[TPSSh] In2Al2NP2As [Pm]: ΔH_mix relative to Al4NP2As (Pm) and In4NP2As (Pm) = -49.97 meV atom⁻¹
[TPSS] Al3InNP2As [Pm] (remark: doubtful: it includes the strain energy of another functional's geometry): ΔH_mix relative to Al4NP2As (Pm) and In4NP2As (Pm) = 24.89 meV atom⁻¹